When orthorhombic BaPtN [Cmcm, No. 63] is calculated with r²SCAN, the mean atomic volume is 23.1 A^3/atom. When rhombohedral Li2Y2S3 [R-3m, No. 166] is calculated with r2SCAN+rVV10, the mean atomic volume is 18.5 A^3/atom. We ran HSE on cubic Ba2MgPdH6 [Fm-3m, No. 225] and found that its mean atomic volume is 13.4 A^3/atom. When cubic Th3InC [Pm-3m, No. 221] is calculated with GGA-PBEsol, the mean atomic volume is 25.4 A^3/atom. We ran r²SCAN on hexagonal YCuSn [P6_3mc, No. 186] and found that its mean atomic volume is 21.5 A^3/atom. We ran r2SCAN+rVV10 on orthorhombic Li3SrNi3N3 [Pmm2, No. 25] and found that its mean atomic volume is 13.1 A^3/atom. When hexagonal ArAs2 [P6_3/mmc, No. 194] is calculated with r2SCAN+rVV10, the mean atomic volume is 29.7 A^3/atom. When hexagonal Mg2Ir3Sn [P6_3/mmc, No. 194] is calculated with r²SCAN, the mean atomic volume is 17.4 A^3/atom. When cubic YPd2Bi [Fm-3m, No. 225] is calculated with GGA-PBE, the mean atomic volume is 21.0 A^3/atom. When KMo3S3 [P63/m] is calculated with GGA-PBEsol, the mean atomic volume is 20.8 A^3/atom. We ran r2SCAN+rVV10 on tetragonal Sr3Sc2O5Te [P4/mmm, No. 123] and found that its mean atomic volume is 17.1 A^3/atom. When monoclinic GeF3 [P2_1/c, No. 14] is calculated with r²SCAN, the mean atomic volume is 14.8 A^3/atom.